Computed values

the gas-phase reaction CuEt → Cu + Et was studied in CCSD(T)//PBE0-D3(BJ) (remark: the program warned about an electronic state), where its bond dissociation energy at 298 K (as an enthalpy) equals 230.1 kJ/mol.

Within CCSD(T)//PBE0-D3(BJ), the gas-phase reaction IrI3 → IrI2 + I (remark: not checked against measurements; a ground state's spin is unsure; spin-orbit coupling is treated only roughly; the program warned about an electronic state) is found to have a bond dissociation energy at 298 K (as an enthalpy) of 164.7 kJ/mol.

Within r²SCAN-D4//PBE0-D3(BJ), the gas-phase reaction Ru(CO)4(N2) → Ru(CO)4 + N2 (remark: this method missed its lab check) is found to have a bond dissociation energy at 298 K (as an enthalpy) of 42.7 kJ/mol.

Within CCSD(T)//PBE0-D3(BJ), the gas-phase reaction Cu(guan) → Cu + guan (guan: N,N'-diisopropyl-2-dimethylamidoguanidinato) (remark: not checked against measurements; the program warned about an electronic state) is found to have a bond dissociation energy at 298 K (as an enthalpy) of 289.9 kJ/mol.